Computed values

compound & space group & case & functional & result \\
\hline
hafnium titanium nickel silicide (Hf$_2$Ti$_2$Ni$_4$Si$_7$) & I4/mmm & - & PBE & V/N 14 Å^3/atom \\
indium silver oxide (In$_3$Ag$_5$O$_4$) & Cm & at 10 GPa & PBEsol & V/N 16 Å^3/atom \\
ZrTiO4 & Pc & +3.6% shear strain between [001] and [010] & PBEsol & average nearest-neighbour interatomic distance 1.910 Å; shortest Ti nearest-neighbour distance 1.830 Å; longest center-to-vertex distance in the Ti coordination polyhedron 2.106 Å \\
In6P5As & C222 & - & LDA & conduction-band effective mass 0.03 m_e \\
ordered Cd$_{0.5}$Zn$_{0.5}$S & P3m1 & -2.4% uniaxial strain along [0001] & Stillinger-Weber (force field) & V/N 22 Å^3/atom \\
YSc2In2N5 & Cm & -1% biaxial strain in the (001) plane & PBE & V/N 13 Å^3/atom \\
ordered In$_{0.75}$Ga$_{0.25}$As & R3m & - & PBE & E$_{form}$ -0.2 eV atom⁻¹ \\
potassium chromium fluoride (K$_3$CrF$_7$) & P4/mbm & spins ferromagnetic & PBE & E$_{form}$ -2.7 eV atom⁻¹ \\